DFT results

monoclinic zirconium dioxide, Ca_Zr–H_i center, charge 0, spin 1/2, about C1 symmetry, nucleus: Zr with 7 O at 2.05 to 2.32 Å, 2.14 Å from the atom with the most spin
functional: r²SCAN on HSE06 geometries
remark: this charge is never the stable one
⁹¹Zr nuclear quadrupole coupling constant (NQCC): 23.4 MHz
local spin population from Voronoi analysis: -0.009 electrons

HfZrO4 (space group Pc), La on Hf's site next to a vacancy of O, polar orthorhombic phase, Hf and Zr in alternate (001) planes, charge 0, spin 1/2, on the O site with 2 Hf and 1 Zr at a mean 2.11 Å, about C1 symmetry, nucleus: Zr with 6 O at 2.04 to 2.23 Å, with the most spin
functional: PBEsol on HSE06 geometries
⁹¹Zr nuclear quadrupole coupling constant (NQCC): -50.5 MHz
local spin population from Voronoi analysis: 0.285 electrons

ZrSiO4 (zirconium silicate) (space group I4_1/amd), F_O–V_O center, charge -2, spin 1/2, about Cs symmetry, nucleus: Zr with 6 O at 2.11 to 2.33 Å and 1 F at 2.26 Å, 3.38 Å from the atom with the most spin
functional: HSE06
remark: not checked against measurements
⁹¹Zr nuclear quadrupole coupling constant (NQCC): -27.3 MHz
η_EFG: 0.09

wurtzite aluminum nitride (space group P6_3mc), Sc_Al–Zr_Al center, charge -1, spin 1, about Cs symmetry, nucleus: Zr with 5 N at 2.09 to 2.71 Å, part of the defect and with the most spin
functional: HSE06
remark: not checked against measurements
⁹¹Zr nuclear quadrupole coupling constant (NQCC): -29.1 MHz
η_EFG: 0.59